A lithium interstitial defect (Li_i) in La16CuIr7O48 (P-1) was studied in DFT-r2SCAN, where its binding energy Eb of one inserted Li atom equals 4.36 eV, its insertion voltage V_ins (one Li atom added) equals 4.36 V, its partial atomic volume of a single added Li atom equals -1.4 Å³ and its change in total magnetization of the cell upon insertion of one Li atom equals 0.00 Bohr magnetons.